Crystal & Space group & Functional & Volume [Å³ per atom] \\
\hline
Sb4S3Te2Se & Pm & r2SCAN+D3(BJ) & 28.3 \\